Relaxed structures from a DFT study of interstitial H in amorphous In-Sn-Zn oxide (In:Sn:Zn = 3:1:2)

They can include metastable forms and reference structures, such as a clean host or a free molecule. Learned potentials proposed many of the starting structures, and made any amorphous part.

A periodic cell (HIn30O85Sn10Zn20, charge +1), relaxed in r2SCAN:
146
Lattice="12.2943 0 0 0 12.2943 0 0 0 12.2943" pbc="T T T"
O 1.645 0.217 0.003
O 10.885 1.345 0.181
O 6.915 10.916 0.165
In 10.934 5.151 0.291
O 0.792 5.034 0.632
In 4.939 6.482 0.705
In 3.488 0.022 0.846
O 8.93 8.414 0.752
Zn 8.899 10.434 0.837
O 7.982 1.838 0.918
O 3.411 2.737 0.934
O 5.671 4.558 0.907
In 5.456 9.569 0.905
O 3.353 10.079 0.864
Zn 1.575 3.27 1.113
O 11.006 10.386 1.131
In 7.752 3.96 1.204
In 11.048 8.325 1.164
Zn 1.551 6.665 1.375
Zn 6.973 0.32 1.606
O 10.055 3.764 1.644
O 5.101 0.86 1.821
O 6.071 7.864 1.927
O 3.381 6.77 1.969
O 0.774 8.42 2.007
O 11.017 6.456 2.056
In 10.869 1.942 2.221
Zn 8.024 7.601 2.194
O 8.144 5.676 2.438
In 4.715 3.059 2.522
O 12.007 0.235 2.594
O 8.878 11.281 2.629
O 0.627 2.802 2.756
In 2.185 9.776 2.788
O 5.516 10.43 2.922
O 2.705 11.811 2.855
O 6.666 3.574 3.101
Zn 9.898 5.119 3.071
In 11.048 10.797 3.244
O 1.374 6.075 3.492
O 6.812 0.618 3.729
In 1.381 0.948 3.664
O 10.486 8.763 3.703
In 4.716 12.244 3.766
O 9.653 1.741 3.93
O 3.775 4.465 3.855
In 12.005 7.274 3.902
O 3.442 1.808 4.014
Zn 0.779 4.295 4.015
Sn 3.289 6.488 3.987
O 3.383 8.643 4.048
In 5.813 8.737 4.101
O 7.7 7.717 4.15
In 7.054 5.597 4.293
O 0.639 10.394 4.324
O 11.293 5.184 4.429
O 5.262 6.64 4.543
Sn 8.278 11.81 4.46
In 7.562 2.458 4.612
O 8.615 4.31 4.962
O 10.204 11.539 5.12
In 9.063 8.624 5.419
O 7.517 10.256 5.393
O 0.275 1.126 5.468
Sn 3.689 3.252 5.505
O 5.681 2.774 5.566
O 4.182 11.443 5.594
Sn 10.539 1.205 5.688
O 1.724 4.013 5.725
O 0.367 7.801 5.849
Zn 3.478 9.474 5.808
O 8.328 1.026 6.037
O 2.941 6.676 6.016
Sn 10.236 4.834 6.088
Sn 0.273 9.785 6.186
O 9.617 6.715 6.282
O 5.241 8.836 6.261
O 10.829 3.004 6.559
Zn 0.936 2.539 6.684
O 6.791 5.672 6.696
O 10.605 9.285 6.688
O 2.913 1.858 6.844
In 4.881 6.686 6.804
Zn 1.441 5.843 6.928
O 2.196 10.3 6.959
Zn 6.203 3.824 7.107
O 4.289 4.431 7.133
Sn 3.311 12.247 7.177
O 7.851 8.38 7.325
O 11.824 5.414 7.392
In 6.604 10.036 7.375
Zn 11.389 7.415 7.537
Zn 10.09 10.886 7.612
O 10.359 0.613 7.658
O 12.132 11.041 7.782
Sn 8.26 6.533 7.868
O 9.199 4.679 8.086
In 8.391 1.099 8.246
O 8.299 11.14 8.345
O 4.96 12.205 8.295
Zn 12.153 0.636 8.449
O 6.948 2.638 8.387
O 0.491 2.532 8.543
Zn 3.156 3.969 8.587
In 11.097 3.791 8.705
O 0.461 8.264 8.68
O 4.887 7.231 8.784
O 2.169 12.223 8.889
O 2.103 5.539 8.961
O 9.881 7.389 9.029
H 9.565 8.309 9
In 1.28 10.171 9.084
O 5.998 10.058 9.459
In 5.531 1.482 9.669
O 7.445 6.148 9.701
O 9.443 2.461 9.842
O 3.643 2.585 9.827
In 7.911 4.04 9.939
Zn 4.331 10.942 9.874
Zn 6.208 8.034 9.959
O 3.046 9.504 10.02
In 3.337 7.274 10.085
O 7.356 0.501 10.173
O 0.048 0.644 10.355
O 7.995 8.798 10.421
Sn 7.693 10.776 10.403
Sn 2.153 1.165 10.531
Zn 12.26 7.97 10.483
O 11.601 4.35 10.673
O 6.312 3.056 10.927
In 1.422 5.048 10.905
O 4.085 0.263 11.037
Zn 11.823 2.413 11.137
O 0.419 9.966 11.079
In 8.898 7.123 11.174
O 1.458 2.885 11.386
O 3.588 5.462 11.367
O 1.666 7.365 11.427
O 9.399 11.412 11.366
In 8.958 1.21 11.525
O 10.989 7.15 11.65
O 5.037 8.032 11.594
In 4.483 3.635 11.657
O 8.794 5.035 11.802
Zn 2.146 9.346 11.848
In 11.919 11.706 12.072

A periodic cell (HIn30O85Sn10Zn20, charge +1), relaxed in HSE06:
146
Lattice="12.2943 0 0 0 12.2943 0 0 0 12.2943" pbc="T T T"
O 1.651 0.255 0.042
O 10.886 1.336 0.176
O 6.884 10.923 0.172
In 10.941 5.163 0.265
O 0.792 5.037 0.614
In 4.928 6.495 0.711
O 8.939 8.411 0.764
Zn 8.901 10.435 0.842
O 7.955 1.86 0.871
O 3.442 2.825 0.944
O 5.718 4.608 0.868
In 5.457 9.569 0.923
O 3.351 10.061 0.881
In 3.479 12.257 0.858
Zn 1.587 3.275 1.106
O 11.03 10.383 1.131
In 7.76 3.978 1.199
In 11.048 8.327 1.175
Zn 1.538 6.64 1.425
Zn 6.922 0.365 1.563
O 10.073 3.765 1.614
O 5.051 0.849 1.831
O 6.065 7.868 1.928
O 11.052 6.456 2.041
O 3.383 6.723 1.991
O 0.782 8.416 2.017
In 10.885 1.949 2.212
Zn 8.014 7.589 2.192
In 4.703 3.062 2.547
O 8.158 5.666 2.462
O 12.002 0.235 2.594
O 8.909 11.236 2.655
O 0.635 2.8 2.75
In 2.175 9.761 2.816
O 5.488 10.41 2.947
O 2.69 11.791 2.874
Zn 9.93 5.123 3.036
O 6.657 3.558 3.073
In 11.047 10.796 3.249
O 1.376 6.077 3.522
O 6.818 0.597 3.701
In 1.372 0.947 3.656
O 10.497 8.749 3.704
In 4.708 12.235 3.773
O 9.664 1.767 3.912
O 3.773 4.456 3.882
In 12.012 7.279 3.916
O 3.434 1.804 4.016
Zn 0.773 4.29 4.028
Sn 3.295 6.472 4.005
O 3.371 8.626 4.064
In 5.805 8.716 4.101
O 7.693 7.722 4.156
In 7.069 5.605 4.303
O 0.622 10.38 4.337
O 11.277 5.189 4.431
O 5.271 6.628 4.54
Sn 8.279 11.803 4.452
In 7.553 2.448 4.581
O 8.574 4.298 4.996
O 10.201 11.566 5.106
O 0.251 1.148 5.438
In 9.07 8.614 5.413
O 7.552 10.261 5.411
O 5.678 2.773 5.539
Sn 3.686 3.236 5.514
O 4.184 11.466 5.61
Sn 10.525 1.22 5.671
O 1.727 3.999 5.734
Zn 3.499 9.498 5.811
O 0.371 7.815 5.852
O 8.322 1.025 6.005
O 2.96 6.65 6.021
Sn 10.217 4.83 6.078
Sn 0.275 9.786 6.198
O 9.601 6.701 6.28
O 5.256 8.835 6.257
O 10.798 3.009 6.546
Zn 0.928 2.522 6.682
O 6.783 5.68 6.717
O 10.606 9.295 6.664
O 2.9 1.838 6.828
In 4.887 6.686 6.808
Zn 1.454 5.802 6.933
O 2.196 10.318 6.955
Zn 6.214 3.811 7.085
O 4.295 4.401 7.132
Sn 3.306 12.248 7.192
O 7.868 8.366 7.327
O 11.811 5.413 7.374
In 6.638 10.008 7.372
Zn 11.393 7.416 7.532
O 10.338 0.618 7.638
Zn 10.086 10.894 7.586
O 12.134 11.046 7.775
Sn 8.262 6.524 7.872
O 9.205 4.684 8.093
In 8.383 1.094 8.234
O 4.937 12.234 8.315
O 6.958 2.626 8.373
O 8.298 11.141 8.351
Zn 12.115 0.634 8.475
O 0.439 2.524 8.529
Zn 3.192 3.966 8.609
In 11.1 3.816 8.695
O 0.436 8.304 8.675
O 4.879 7.229 8.784
O 2.179 12.226 8.906
O 2.104 5.515 8.965
O 9.869 7.399 9.022
H 9.547 8.31 8.973
In 1.278 10.187 9.088
O 6.005 10.068 9.437
In 5.537 1.493 9.666
O 7.464 6.144 9.699
O 3.654 2.574 9.849
O 9.432 2.462 9.853
In 7.923 4.042 9.939
Zn 4.328 10.946 9.862
Zn 6.193 8.041 9.973
O 3.044 9.501 10.002
In 3.337 7.268 10.078
O 7.347 0.499 10.166
O 0.08 0.629 10.373
O 7.974 8.806 10.448
Sn 7.678 10.782 10.403
Zn 12.266 7.999 10.488
Sn 2.174 1.156 10.555
O 11.614 4.347 10.663
O 6.304 3.077 10.886
In 1.436 5.041 10.907
O 4.066 0.248 11.06
Zn 11.838 2.404 11.123
O 0.446 9.993 11.086
In 8.907 7.14 11.166
O 3.593 5.464 11.35
O 1.471 2.878 11.378
O 1.672 7.36 11.39
O 9.357 11.411 11.378
In 8.963 1.205 11.516
O 10.985 7.17 11.65
O 5.024 8.039 11.61
In 4.513 3.663 11.663
O 8.806 5.061 11.801
Zn 2.166 9.326 11.835
In 11.956 11.716 12.106

A periodic cell (HIn30O85Sn10Zn20, charge +1), relaxed in r2SCAN:
146
Lattice="12.2943 0 0 0 12.2943 0 0 0 12.2943" pbc="T T T"
O 1.645 0.207 -0.001
O 6.908 10.852 0.071
O 10.879 1.352 0.186
In 10.948 5.171 0.277
O 0.797 5.043 0.625
In 4.93 6.479 0.697
O 8.948 8.42 0.742
In 3.512 0.028 0.829
O 3.384 10.105 0.84
Zn 8.871 10.438 0.821
O 7.976 1.88 0.9
O 3.42 2.719 0.923
O 5.664 4.557 0.899
In 5.456 9.572 0.878
Zn 1.589 3.281 1.089
In 11.084 8.366 1.128
In 7.75 3.977 1.191
O 10.948 10.434 1.193
Zn 1.518 6.67 1.395
O 10.081 3.791 1.629
O 0.935 8.596 1.587
Zn 7.049 0.339 1.701
O 5.143 0.851 1.811
O 6.07 7.866 1.911
O 3.367 6.771 1.956
O 11.073 6.511 2.065
In 10.869 1.956 2.218
Zn 8.024 7.618 2.179
O 8.161 5.692 2.422
In 4.726 3.06 2.511
O 8.604 11.457 2.489
O 12.025 0.255 2.621
O 0.633 2.836 2.738
In 2.24 9.787 2.757
O 2.696 11.835 2.847
O 5.502 10.432 2.917
Zn 9.904 5.129 3.048
O 6.668 3.599 3.102
In 11.165 10.784 3.284
O 1.33 6.184 3.471
In 1.406 1.008 3.652
O 10.482 8.781 3.681
O 6.737 0.674 3.843
O 3.717 4.477 3.82
In 4.7 12.248 3.756
O 9.646 1.78 3.915
O 3.45 1.832 4.003
Zn 0.803 4.344 3.974
Sn 3.28 6.507 3.973
In 11.894 7.23 4.004
O 3.392 8.649 4.04
O 7.704 7.728 4.137
In 5.81 8.739 4.082
In 7.049 5.607 4.274
O 11.277 5.161 4.427
O 0.676 10.245 4.351
Sn 8.238 11.829 4.424
O 5.257 6.641 4.524
In 7.55 2.489 4.639
O 8.604 4.33 4.962
O 10.171 11.549 5.007
O 0.269 1.121 5.45
In 9.042 8.648 5.424
O 7.516 10.271 5.378
Sn 3.675 3.283 5.495
O 5.668 2.844 5.558
O 4.135 11.46 5.582
Sn 10.53 1.199 5.662
O 1.702 4.028 5.698
Zn 3.488 9.5 5.796
O 0.341 7.726 5.902
O 8.349 1.034 6.03
O 2.929 6.683 5.993
Sn 10.217 4.82 6.097
O 5.247 8.846 6.239
O 9.621 6.72 6.263
Sn 0.319 9.712 6.268
O 10.815 2.99 6.554
Zn 0.914 2.552 6.661
O 6.776 5.689 6.692
O 10.608 9.312 6.65
O 2.903 1.876 6.828
In 4.862 6.697 6.793
Zn 1.433 5.849 6.936
O 2.217 10.273 6.998
Zn 6.179 3.847 7.127
O 4.267 4.452 7.132
Sn 3.303 12.264 7.184
O 7.853 8.389 7.311
O 11.8 5.391 7.396
In 6.597 10.043 7.367
Zn 11.35 7.383 7.544
O 10.367 0.59 7.629
Zn 10.111 10.872 7.645
O 12.144 11.037 7.802
Sn 8.248 6.537 7.855
O 9.184 4.682 8.073
In 8.401 1.097 8.235
O 8.304 11.134 8.334
O 4.955 12.197 8.29
Zn 12.158 0.641 8.441
O 6.946 2.636 8.371
O 0.488 2.532 8.525
Zn 3.125 3.95 8.573
O 0.427 8.329 8.615
In 11.089 3.776 8.708
O 4.868 7.27 8.763
O 2.083 5.523 8.919
O 2.158 12.242 8.887
O 9.877 7.38 9.015
H 9.544 8.296 9.018
In 1.278 10.203 9.149
O 5.992 10.05 9.441
In 5.531 1.476 9.662
O 7.433 6.15 9.687
O 9.443 2.462 9.828
O 3.64 2.582 9.816
In 7.904 4.04 9.925
Zn 6.219 8.028 9.94
Zn 4.326 10.92 9.903
In 3.348 7.32 10.098
O 3.005 9.527 10.118
O 7.364 0.501 10.151
O 0.041 0.653 10.354
Zn 12.217 7.966 10.413
O 8.023 8.789 10.367
Sn 7.693 10.768 10.387
Sn 2.151 1.17 10.538
O 11.599 4.351 10.669
O 6.305 3.062 10.907
In 1.42 5.077 10.881
O 4.089 0.273 11.023
Zn 11.825 2.419 11.143
O 0.331 9.954 11.087
In 8.884 7.124 11.181
O 1.611 7.314 11.306
O 1.46 2.897 11.376
O 3.587 5.469 11.353
O 9.409 11.42 11.35
In 8.944 1.212 11.521
In 4.477 3.639 11.64
O 10.979 7.156 11.635
O 5.049 8.01 11.572
O 8.79 5.043 11.791
Zn 1.993 9.275 11.995
In 11.886 11.712 12.069

A periodic cell (HIn30O85Sn10Zn20, charge +1), relaxed in HSE06:
146
Lattice="12.2943 0 0 0 12.2943 0 0 0 12.2943" pbc="T T T"
O 1.66 0.23 0.033
O 6.868 10.816 0.029
O 10.875 1.342 0.186
In 10.958 5.185 0.247
O 0.798 5.053 0.605
In 4.915 6.485 0.706
O 8.953 8.421 0.749
O 7.949 1.916 0.849
Zn 8.857 10.446 0.818
In 3.518 12.275 0.839
O 3.45 2.792 0.935
O 5.701 4.597 0.871
In 5.458 9.567 0.891
O 3.39 10.087 0.858
Zn 1.603 3.295 1.082
In 11.079 8.375 1.138
In 7.757 3.998 1.184
O 10.955 10.44 1.216
Zn 1.499 6.657 1.443
O 10.112 3.796 1.595
O 0.945 8.602 1.596
Zn 7.034 0.406 1.715
O 5.111 0.84 1.827
O 6.063 7.865 1.908
O 3.364 6.736 1.977
O 11.115 6.522 2.054
In 10.89 1.964 2.211
Zn 8.014 7.604 2.171
O 8.178 5.681 2.441
In 4.719 3.063 2.535
O 8.515 11.484 2.455
O 12.037 0.254 2.61
O 0.643 2.836 2.731
In 2.253 9.77 2.777
O 5.468 10.407 2.942
O 2.688 11.817 2.863
Zn 9.944 5.14 3.004
O 6.664 3.589 3.082
In 11.223 10.773 3.305
O 1.333 6.183 3.502
In 1.407 1.012 3.643
O 10.505 8.774 3.68
O 3.719 4.469 3.845
In 4.687 12.236 3.766
O 6.717 0.671 3.862
O 9.659 1.822 3.893
O 3.442 1.83 4.006
Zn 0.796 4.337 3.989
Sn 3.287 6.491 3.99
In 11.901 7.23 4.024
O 7.703 7.732 4.136
O 3.384 8.629 4.058
In 5.805 8.716 4.082
In 7.061 5.61 4.277
O 11.26 5.168 4.427
O 0.689 10.223 4.388
Sn 8.224 11.822 4.4
O 5.267 6.628 4.52
In 7.539 2.487 4.627
O 10.158 11.58 4.938
O 8.559 4.324 5.004
O 0.24 1.139 5.413
In 9.053 8.637 5.416
O 7.552 10.271 5.383
O 5.663 2.853 5.539
Sn 3.672 3.269 5.505
Sn 10.511 1.21 5.636
O 4.132 11.479 5.603
O 1.703 4.01 5.706
Zn 3.507 9.523 5.801
O 0.34 7.726 5.914
O 8.353 1.029 5.996
O 2.948 6.653 5.997
Sn 10.198 4.812 6.087
O 5.263 8.841 6.233
O 9.616 6.708 6.262
Sn 0.331 9.697 6.308
O 10.78 2.989 6.539
O 10.612 9.336 6.614
Zn 0.903 2.528 6.657
O 6.766 5.7 6.716
O 2.889 1.855 6.814
In 4.865 6.695 6.801
Zn 1.447 5.803 6.941
O 2.222 10.284 7.009
Zn 6.184 3.84 7.115
O 4.267 4.425 7.132
Sn 3.299 12.264 7.205
O 7.878 8.373 7.303
O 11.786 5.38 7.378
In 6.634 10.01 7.357
Zn 11.352 7.366 7.54
O 10.347 0.585 7.599
Zn 10.11 10.873 7.635
O 12.149 11.041 7.809
Sn 8.252 6.527 7.856
O 9.187 4.684 8.076
In 8.394 1.089 8.218
O 8.301 11.132 8.334
O 4.932 12.229 8.315
O 6.958 2.623 8.357
Zn 12.114 0.638 8.47
O 0.434 2.518 8.509
Zn 3.154 3.943 8.595
O 0.393 8.385 8.598
In 11.085 3.792 8.698
O 4.854 7.264 8.765
O 2.071 5.485 8.919
O 2.17 12.247 8.909
O 9.874 7.38 9.006
H 9.534 8.287 8.997
In 1.278 10.228 9.168
O 5.996 10.05 9.406
In 5.539 1.485 9.665
O 7.452 6.144 9.681
O 9.435 2.461 9.836
O 3.649 2.572 9.841
In 7.915 4.039 9.922
Zn 6.213 8.025 9.944
Zn 4.33 10.925 9.895
O 7.359 0.498 10.138
In 3.363 7.333 10.115
O 3.002 9.534 10.117
O 0.069 0.637 10.378
Zn 12.221 7.999 10.411
O 8.016 8.789 10.365
Sn 7.674 10.766 10.38
Sn 2.172 1.162 10.564
O 11.609 4.347 10.658
O 6.294 3.09 10.866
In 1.432 5.075 10.879
O 4.08 0.265 11.048
Zn 11.836 2.41 11.133
O 0.345 9.98 11.104
In 8.893 7.138 11.173
O 3.585 5.47 11.344
O 1.611 7.317 11.265
O 1.468 2.89 11.373
O 9.368 11.417 11.356
In 8.944 1.203 11.512
In 4.5 3.663 11.647
O 10.976 7.18 11.635
O 5.038 8.001 11.581
O 8.802 5.071 11.79
Zn 1.995 9.261 12.001
In 11.92 11.727 12.114

A periodic cell (HIn30O85Sn10Zn20, charge +1), relaxed in r2SCAN:
146
Lattice="12.2943 0 0 0 12.2943 0 0 0 12.2943" pbc="T T T"
O 1.631 0.192 0.004
O 10.862 1.351 0.163
O 6.893 10.954 0.174
In 10.904 5.166 0.276
O 0.775 5.045 0.629
In 4.945 6.498 0.693
O 8.954 8.441 0.736
In 3.479 0.026 0.848
Zn 8.88 10.431 0.831
O 7.984 1.847 0.919
O 3.386 2.758 0.943
O 5.655 4.573 0.905
In 5.447 9.581 0.886
O 3.338 10.085 0.854
Zn 1.548 3.282 1.129
In 11.049 8.344 1.099
O 11.02 10.4 1.116
In 7.738 3.978 1.186
Zn 1.572 6.699 1.291
Zn 6.941 0.342 1.567
O 10.037 3.776 1.644
O 5.082 0.891 1.815
O 6.065 7.885 1.913
O 10.956 6.48 2.027
O 3.38 6.801 1.95
O 0.761 8.421 2.001
Zn 8.026 7.6 2.139
In 10.839 1.95 2.203
O 8.105 5.687 2.429
In 4.703 3.078 2.515
O 11.985 0.26 2.574
O 8.901 11.24 2.645
O 0.609 2.802 2.774
In 2.183 9.787 2.761
O 2.71 11.825 2.847
O 5.47 10.438 2.918
O 6.648 3.578 3.094
Zn 9.861 5.125 3.07
In 11.032 10.814 3.213
O 1.373 6.079 3.475
O 6.815 0.617 3.704
In 1.358 0.928 3.665
In 11.99 7.266 3.8
O 10.536 8.785 3.768
In 4.718 12.272 3.757
O 9.629 1.668 3.916
O 3.763 4.484 3.853
O 3.426 1.819 4.031
Zn 0.764 4.308 4.006
Sn 3.279 6.502 3.955
O 7.704 7.739 4.118
O 3.335 8.658 4.064
In 5.83 8.756 4.088
In 7.064 5.634 4.319
O 0.648 10.517 4.274
O 11.299 5.232 4.401
Sn 8.296 11.832 4.451
In 7.55 2.467 4.594
O 5.23 6.667 4.554
O 8.649 4.308 4.888
O 10.222 11.516 5.15
In 9.075 8.627 5.416
O 7.525 10.274 5.376
O 0.299 1.043 5.504
Sn 3.693 3.266 5.498
O 5.683 2.794 5.578
O 4.173 11.527 5.605
Sn 10.544 1.196 5.687
O 1.715 4.002 5.716
O 0.587 7.988 5.683
H 1.526 7.642 5.814
Zn 3.504 9.603 5.767
O 8.317 1.042 6.03
O 2.813 6.709 6.013
Sn 10.242 4.844 6.058
Sn 0.245 9.972 6.131
O 9.627 6.722 6.235
O 5.22 8.87 6.238
O 10.946 3.021 6.434
Zn 0.872 2.546 6.668
O 6.801 5.711 6.659
O 10.701 9.233 6.681
In 4.851 6.718 6.782
O 2.921 1.948 6.914
O 2.166 10.375 6.919
Zn 1.48 5.613 7.036
Zn 6.22 3.877 7.102
O 4.275 4.495 7.102
Sn 3.297 0.025 7.194
O 7.855 8.376 7.267
O 11.826 5.459 7.364
In 6.625 10.022 7.358
O 10.332 0.637 7.653
Zn 11.283 7.446 7.736
Zn 10.083 10.827 7.652
O 12.094 11.079 7.809
O 9.169 4.576 7.944
Sn 8.323 6.552 7.882
In 8.37 1.118 8.238
O 8.31 11.131 8.339
O 4.936 12.237 8.31
O 6.902 2.65 8.393
Zn 12.107 0.687 8.461
O 0.433 2.581 8.54
Zn 3.191 3.882 8.554
In 11.059 3.869 8.701
O 0.526 8.239 8.654
O 4.831 7.269 8.753
O 2.142 12.251 8.885
O 2.12 5.451 8.966
O 9.883 7.111 9.062
In 1.274 10.18 9.056
O 5.992 10.067 9.418
O 7.362 6.101 9.638
In 5.527 1.478 9.694
O 9.41 2.477 9.843
O 3.637 2.57 9.86
In 7.875 4.045 9.939
Zn 6.178 8.005 9.942
Zn 4.333 10.944 9.855
O 3.033 9.525 10.001
In 3.324 7.282 10.098
O 7.351 0.486 10.156
O 0.038 0.655 10.354
Sn 7.69 10.754 10.386
Zn 12.277 7.967 10.452
O 7.876 8.777 10.519
Sn 2.14 1.154 10.552
O 11.593 4.354 10.673
In 1.416 5.011 10.903
O 4.072 0.249 11.046
O 6.304 3.037 10.962
In 8.991 7.137 10.989
O 0.402 9.972 11.046
Zn 11.796 2.421 11.116
O 1.438 2.869 11.403
O 3.57 5.465 11.369
O 1.672 7.381 11.44
O 9.383 11.405 11.36
In 8.935 1.211 11.513
O 11.04 7.156 11.639
O 4.987 8.041 11.579
In 4.47 3.642 11.664
O 8.787 5.057 11.773
Zn 2.135 9.387 11.82
In 11.896 11.713 12.05

A periodic cell (HIn30O85Sn10Zn20, charge +1), relaxed in HSE06:
146
Lattice="12.2943 0 0 0 12.2943 0 0 0 12.2943" pbc="T T T"
O 1.64 0.226 0.034
O 10.862 1.343 0.158
O 6.864 10.953 0.174
In 10.909 5.181 0.257
O 0.774 5.051 0.609
In 4.942 6.508 0.704
O 8.957 8.45 0.757
Zn 8.875 10.435 0.84
O 7.959 1.867 0.872
O 5.699 4.617 0.865
In 5.45 9.584 0.907
O 3.342 10.072 0.874
In 3.473 12.269 0.856
O 3.414 2.838 0.952
Zn 1.56 3.293 1.125
In 11.039 8.349 1.111
O 11.042 10.401 1.121
In 7.745 3.993 1.187
Zn 1.572 6.692 1.307
Zn 6.903 0.387 1.545
O 10.052 3.778 1.619
O 5.038 0.875 1.825
O 6.058 7.891 1.915
O 10.98 6.484 2.014
O 3.384 6.761 1.968
O 0.764 8.42 2.01
Zn 8.016 7.589 2.14
In 10.851 1.956 2.195
In 4.692 3.078 2.539
O 8.109 5.677 2.46
O 11.98 0.261 2.577
O 8.917 11.22 2.665
O 0.614 2.803 2.767
In 2.172 9.777 2.788
O 5.448 10.419 2.945
O 2.692 11.809 2.862
Zn 9.883 5.127 3.043
O 6.643 3.544 3.055
In 11.03 10.815 3.22
O 1.376 6.083 3.498
O 6.813 0.597 3.693
In 1.351 0.932 3.656
In 11.998 7.269 3.8
O 10.545 8.775 3.771
In 4.707 12.261 3.763
O 9.636 1.685 3.897
O 3.763 4.479 3.877
O 3.423 1.819 4.029
Zn 0.758 4.307 4.015
Sn 3.283 6.489 3.969
O 7.696 7.749 4.126
O 3.325 8.645 4.074
In 5.82 8.738 4.091
In 7.086 5.655 4.349
O 0.629 10.499 4.289
O 11.286 5.241 4.399
Sn 8.294 11.828 4.449
In 7.54 2.459 4.568
O 5.236 6.657 4.555
O 8.617 4.296 4.911
O 10.214 11.537 5.138
In 9.084 8.617 5.412
O 7.561 10.278 5.397
O 0.279 1.06 5.474
Sn 3.688 3.254 5.505
O 5.678 2.802 5.552
O 4.165 11.542 5.615
Sn 10.532 1.207 5.667
O 1.718 3.992 5.722
O 0.601 7.991 5.684
H 1.53 7.645 5.813
Zn 3.521 9.611 5.774
O 8.313 1.045 6.003
Sn 10.229 4.838 6.046
O 2.831 6.699 6.016
Sn 0.255 9.963 6.144
O 9.601 6.703 6.222
O 5.235 8.866 6.237
O 10.933 3.025 6.401
Zn 0.858 2.536 6.662
O 6.793 5.713 6.669
O 10.708 9.236 6.662
In 4.853 6.712 6.787
O 2.908 1.926 6.894
O 2.167 10.383 6.92
Zn 1.484 5.6 7.033
Zn 6.222 3.861 7.087
O 4.276 4.472 7.102
Sn 3.293 0.024 7.205
O 11.817 5.466 7.345
O 7.873 8.357 7.267
In 6.659 9.993 7.357
O 10.314 0.642 7.631
Zn 10.082 10.836 7.625
Zn 11.28 7.452 7.745
O 12.1 11.083 7.798
O 9.185 4.574 7.939
Sn 8.326 6.535 7.877
In 8.363 1.111 8.227
O 8.314 11.127 8.346
O 4.916 12.258 8.324
O 6.913 2.636 8.381
Zn 12.068 0.688 8.483
O 0.381 2.579 8.525
Zn 3.217 3.89 8.577
In 11.068 3.908 8.694
O 0.501 8.277 8.664
O 4.823 7.258 8.757
O 2.153 12.251 8.897
O 2.108 5.433 8.97
O 9.874 7.102 9.052
In 1.272 10.197 9.062
O 6.002 10.071 9.399
O 7.379 6.081 9.625
In 5.531 1.483 9.691
Zn 4.334 10.946 9.843
O 9.393 2.474 9.855
O 3.644 2.561 9.874
In 7.881 4.038 9.943
Zn 6.167 8.009 9.953
O 3.033 9.523 9.986
O 7.343 0.478 10.145
In 3.332 7.279 10.108
O 0.067 0.642 10.367
Sn 7.68 10.753 10.384
Zn 12.292 8 10.476
O 7.867 8.778 10.535
Sn 2.159 1.146 10.567
O 11.602 4.353 10.667
O 6.29 3.05 10.924
In 1.429 4.994 10.903
In 8.995 7.142 10.971
O 4.056 0.236 11.063
Zn 11.806 2.413 11.101
O 0.43 10.003 11.056
O 1.448 2.861 11.395
O 3.568 5.461 11.352
O 1.685 7.386 11.431
O 9.346 11.403 11.371
In 8.937 1.201 11.504
O 11.028 7.181 11.641
O 4.978 8.04 11.593
In 4.495 3.665 11.67
O 8.798 5.081 11.773
Zn 2.16 9.379 11.811
In 11.931 11.726 12.085
